With PBEsol, we obtain for the Ce2N2Se(10-11) surface (P-3m1) (d_slab = 9.1 Å) an ionization energy of 2.70 eV.